| Formula | Space group | System | Theory | Remark | Result |
|---|---|---|---|---|---|
| non-crystalline In–Ga–Zn oxide with [In]:[Ga]:[Zn] = 2:1:2 | - | O atom (bonded to 2 In, 1 Ga and 1 Zn; 3.35 Å from the defect) at an O vacancy with one H 3.5 Å away (charge -1; as H on metal; the missing O was bonded to 2 In and 1 Zn; the metals nearest to the vacant site are In at 1.6 Å, Zn at 1.7 Å, Zn at 1.8 Å, In at 3.6 Å and Zn at 4.0 Å) | r2SCAN meta-GGA | not checked against measurements; a learned potential made the glass; metals trap two of the electrons, and in HSE06 such forms are almost never as stable as charge +1; without the cell's charged background, about 0.2 eV higher per unit of positive charge; with the core hole its sign may differ | initial-state contribution to the O 1s binding energy shift from the average over O atoms in the defect-free film -0.19 eV; O 1s BE shift (initial state only, same atom, defective minus pristine) -0.24 eV |
| N6 Ta5 | P6_3/mcm, no. 193 | cobalt-on-nitrogen substitution (Co_N) | RPBE on r²SCAN geometries | not checked against measurements | defect formation energy of dissolved Co, chemical potentials set by bulk Co and N2 2.92 eV |
| amorphous gallium zinc oxide with an atomic Ga:Zn ratio of 2:1 | - | Ga atom (bonded to 5 O; 2.83 Å from the defect) at interstitial H (charge +1; as a hydroxyl; nearest metals Zn at 2.4 Å, Ga at 2.5 Å, Ga at 2.8 Å, Ga at 2.8 Å and Ga at 2.9 Å) | r2SCAN meta-GGA | such values missed their lab check; a learned potential made the glass; includes a lasting rearrangement of the glass; the sign means little, as η is near 1 | ⁷¹Ga quadrupole coupling C_Q (eQV_zz/h) 16.4 MHz; quadrupolar asymmetry parameter η_Q 0.95 |
| clean (110) surface of InAs | - | etch step SF4(g) → 2 F (each on 1 In) + SF2 (on 1 As) (SF4 breaking its S-F bond), simulation cell with a 1.57 nm² cross-section parallel to the surface | r²SCAN+rVV10 | the saddle may be that of another motion | ΔZPE‡ (relative to the start of the reaction path) -0.02 eV; ZPE correction to E_TS (referenced to separated reactants) -0.02 eV |
| 3C-SiC | F-43m, no. 216 | platinum-on-silicon substitution (Pt_Si), most stable configuration of each charge state | DD-r²SCAN | the spin is unsure; not checked against measurements | defect relaxation volume for q = 0 6.7 Å^3; min. slope of formation energy vs. (001) biaxial tensile strain across orientational variants of the defect, charge 0 -209 meV/%; largest (most positive or least negative) strain derivative of the formation energy among defect orientations, (001) biaxial tension, q = 0 -95 meV/%; dE_f/dε for uniaxial stress ∥ [110] (ε > 0 in tension, q = 0, min. over orientations) -111 meV/%; strain sensitivity of the defect formation energy under [110] uniaxial tensile stress, signed maximum over orientations (q = 0) -50 meV/% |
| surface-hydroxylated m-HfO2(001) (7.6 OH_br/nm²) | - | Hf atom (in C4H13HfN2O; bonded to 2 N and O, and to 3 O of the surface) of the adsorbed product of the step O-Hf(NMe2)3* + H2O → O-Hf(NMe2)2(OH)* + HNMe2 (earlier: Hf(NMe2)4 binds at O-H and loses NMe2 as HNMe2), coverage 0.95 × 10¹⁴ cm⁻² | PBEsol ΔSCF on r²SCAN+rVV10 geometries | its lab check passed, but had no case like this; the product may have lower forms; less sure for a transition metal in a compound | Hf 4f7/2 binding energy shift relative to the substrate peak -0.59 eV |
| N on the Si site near the interface of SiO2 on Si(001) | - | Si side of interface 2, 1.5 Å in, 2×O + 2×Si bonding | HSE06 hybrid DFT | one site in one model; one charge is only metastable; a nearby site is lower; a lower state of another sort isn't counted; includes a wider rearrangement of the stack; its rebonding leaves an atom further out short of a bond; this method missed its lab check | E_t − E_v (-1/-2), Si 4.07 eV; energy from the -1/-2 defect level up to the conduction band minimum of silicon -2.95 eV; (-1/-2) charge transition level above the a-SiO2 VBM 7.93 eV; E_c − E(-1/-2), amorphous SiO2 -0.46 eV; E_t − E_v (-1/-3), Si 2.76 eV; energy from the -1/-3 defect level up to the conduction band minimum of silicon -1.63 eV |
| GeSe with an amorphous structure | - | reaction Ge-Ge + H2S → Ge-SH + H-Ge of one molecule with one Ge-Ge bond, at one representative 2.72 Å bond, attacked Ge coordinated to 2 Se and 1 Ge, leaving Ge coordinated to 2 Se and 2 Ge at 114°, 115° and 127° to that bond | PBE0-D3(BJ) on r²SCAN+rVV10 geometries | barely checked against measurements; a learned potential made the glass; probably about 0.2 eV too low, to judge by coupled cluster on molecules; includes a lasting rearrangement of the glass | saddle-point energy (isolated molecule + pristine glass taken as zero) 1.29 eV |